DFT results

formula	space group	theory	electron v_avg from x = 0 to 50 nm under an applied field of 20 kV/cm [10⁷ cm/s]	electron drift velocity at 20 kV/cm [10⁷ cm/s]
AgMg2AlTe4	I-42m	ensemble Monte Carlo (on r2SCAN's valleys corrected by HSE06)	0.93	1.155